compound; symmetry; method; formation energy [eV per atom]
titanium tantalum nitride (TiTaN₂); P6̄m2, No. 187; PBEsol; -1.6